Mg4AuCu (space group I422) / BLYP / formation energy from the elements: -0.4 eV per atom